compound & symmetry & system & functional & result \\
\hline
ZrWC2 & R-3m & (10-14) surface & the study of adsorption in HSE06+D4 (starting from r2SCAN's structures) & H* adsorption energy ΔE_ads (hybrid DFT, HSE06+D4) -0.20 eV; N* adsorption energy ΔE_ads (hybrid DFT, HSE06+D4) -0.52 eV; HSE06+D4 adsorption energy difference (H minus N) 0.32 eV \\
InAlO3 & Pnma & - & r²SCAN & incompressibility 220 GPa \\